Computed values

With PBE0-D3(BJ) on r2SCAN+rVV10 geometries, we obtain for one He atom in borosilicate glass with four B to 15 Si (modelled as Si30B8O72) (at one cell's bottleneck, in a ring of 8 Si, 2 B and 10 O atoms, centred 2.48 Å from the nearest atom of the undisturbed glass, closest contact He to O 2.55 Å) (remark: not checked against measurements; the glass is a bond-switching model) an activation energy for permeation, from the gas phase to the top of the easiest path through the glass of 0.07 eV and an activation energy for diffusion, from the most stable site to the top of the easiest path through the glass of 0.12 eV.
With r2SCAN on r2SCAN+rVV10 geometries, we obtain for one N2 molecule in amorphous Hf2Si2O5N2 (at one cell's bottleneck, in a ring of 3 Hf, 1 Si, 3 N and 1 O atoms, centred 2.15 Å from the nearest atom of the undisturbed glass, closest contact N to N 2.34 Å) (remark: not checked against measurements; a learned potential made the glass; for the intact gas, which may also react with the glass; the gas is partly an ion, which semilocal DFT favours) an activation energy for permeation, from the gas phase to the top of the easiest path through the glass of 2.98 eV and an activation energy for diffusion, from the most stable site to the top of the easiest path through the glass of 2.60 eV.
With rev-vdW-DF2 on r2SCAN+rVV10 geometries, we obtain for one Kr atom in amorphous HfAl2O5 (remark: not checked against measurements; a learned potential made the glass; in some cells one of the path's saddles is unconfirmed, so the barrier may be too low, or a lower path may be missing) an energy barrier for permeation from the gas phase to the highest saddle point on the most favourable path through the glass, median across 5 simulation cells of 6.51 eV.
Calculations on one triplet O2 molecule in amorphous SiOₓ with x = 1.75 (modelled as Si40O70) with r2SCAN+rVV10 (remark: not checked against measurements; the glass is a bond-switching model; the search can miss sites where the gas takes an electron or reacts) yield an energy barrier for permeation from the gas phase to the highest saddle point on the most favourable path through the glass, median across 5 simulation cells of 0.69 eV, a ZPE-corrected permeation barrier (highest point on the lowest-barrier path through the glass, relative to the free gas, median of 5 cells) of 0.74 eV, a median of E<sub>TS</sub> − E<sub>min</sub> for diffusion over 5 cells (TS: highest point of the easiest path through the glass, min: lowest-energy site) of 1.00 eV and a ZPE-corrected diffusion barrier (highest point on the lowest-barrier path through the glass, relative to the most stable site, median of 5 cells) of 1.03 eV.
Calculations on one Kr atom in amorphous Ta2O5 (at one cell's bottleneck, in a ring of 6 Ta and 6 O atoms, centred 1.97 Å from the nearest atom of the undisturbed glass, closest contact Kr to O 2.75 Å) with r2SCAN on r2SCAN+rVV10 geometries (remark: not checked against measurements; a learned potential made the glass; bonds of the glass change) yield an activation energy for permeation, from the gas phase to the top of the easiest path through the glass of 2.49 eV and an activation energy for diffusion, from the most stable site to the top of the easiest path through the glass of 2.05 eV.
With r2SCAN on r2SCAN+rVV10 geometries, we obtain for one H2 molecule in a-GeO<sub>2</sub> (at one cell's bottleneck, in a ring of 9 Ge and 9 O atoms, centred 2 Å from the nearest atom of the undisturbed glass, closest contact H to O 2.09 Å) (remark: not checked against measurements; a learned potential made the glass) an activation energy for permeation, from the gas phase to the top of the easiest path through the glass of 0.64 eV and an activation energy for diffusion, from the most stable site to the top of the easiest path through the glass of 0.70 eV.
With rev-vdW-DF2 on r2SCAN+rVV10 geometries, we obtain for one HCl molecule in a-TiSi<sub>2</sub>O<sub>6</sub> (remark: not checked against measurements; a learned potential made the glass; for the intact gas, which may also react with the glass; in some cells counted from a lower form of the glass) an energy barrier for permeation from the gas phase to the highest saddle point on the most favourable path through the glass, median across 5 simulation cells of 1.43 eV and a median of E<sub>TS</sub> − E<sub>min</sub> for diffusion over 5 cells (TS: highest point of the easiest path through the glass, min: lowest-energy site) of 1.92 eV.
Calculations on one Ar atom in a-MgAl<sub>2</sub>O<sub>4</sub> (at one cell's bottleneck, in a ring of 4 Al, 1 Mg and 5 O atoms, centred 1.57 Å from the nearest atom of the undisturbed glass, closest contact Ar to O 2.48 Å) with r2SCAN+rVV10 (remark: not checked against measurements; a learned potential made the glass; bonds of the glass change; a lower path may be missing) yield an activation energy for permeation, from the gas phase to the top of the easiest path through the glass of 4.39 eV, an activation energy for diffusion, from the most stable site to the top of the easiest path through the glass of 3.86 eV and a zero-point vibrational energy correction to the permeation barrier height of 0.03 eV.